Simulation summary

## W₅Si₃ on top of Si(111), with Pt segregated at the interface
r²SCAN results
interface energy E_int: 0.83 J m⁻²

## TiB on top of CdSe(0001)
r²SCAN results
interface energy E_int: 0.53 J m⁻²

## Pd2B on GaN(10-10)
r²SCAN results
interface energy E_int: 1.03 J m⁻²

## TaV₂ on top of CdTe(001)
r²SCAN results
interface energy E_int: 0.31 J m⁻²

## La on top of ZnSe(001)
r²SCAN results
interface energy E_int: -4.47 J m⁻²

## Ni₂Si on top of Si(110), with Ge segregated at the interface
r²SCAN results
interface energy E_int: 1.04 J m⁻²

## V₃Si on top of Si(111), with Ag segregated at the interface
r²SCAN results
interface energy E_int: 0.86 J m⁻²

## Ca5Au2 on Si(110)
r²SCAN results
interface energy E_int: 0.25 J m⁻²